NaLi2Rh3S6 in R-3, +0.8% uniaxial strain along [0001] by SevenNet-l3i5 (machine-learned potential) -> energy relative to the unstrained cell 0.242 meV/atom, uniaxial stress, positive in tension 0.562 GPa
Ag₃AsSe₃ in R3c, (0001)-plane biaxial strain: +0.75% by r2SCAN -> hole mass (harmonic mean over directions) 0.477 m_e
TiNb₂C₂ in P4/mbm by MS-B86bl -> calculated band gap 0.00 eV
Ga3Al4P6As in R3m, +3.6% biaxial strain in the (0001) plane by HSE06 -> calculated smallest direct gap 1.998 eV, energy relative to the unstrained cell 27.92 meV/atom, mean in-plane stress, positive in tension 6.174 GPa
InGa3N4 in Pmm2 by r2SCAN -> shear modulus (Hill average) 92.57 GPa, Young's modulus (Hill average) 237.0 GPa, Poisson's ratio (Hill average) 0.280, Vickers hardness (empirical estimate) 13.98 GPa, longitudinal speed of sound in a polycrystal 6.899 km/s
ZnS in P6₃mc by HSE06 -> lattice constant a 3.830 Å, lattice constant c 43.83 Å, density 4.068 g/cm³, mean distance to the nearest neighbour 2.346 Å, shortest distance from Zn to its first shell of neighbours 2.345 Å, longest distance from Zn to its first shell of neighbours 2.351 Å [measured: ZnS (phase not stated): density = 4.08 g/cm³ (CVD)]
Fe2CoPtNi2 in P4mm by HSE06 -> density of states within about 0.2 eV of the Fermi level 0.338 states/eV per atom, spin polarisation near the Fermi level -32.80 %, largest spin moment on one atom 3.281 μB
HfNb₂MoC₄ in C2/m by LAK -> calculated band gap 0.00 eV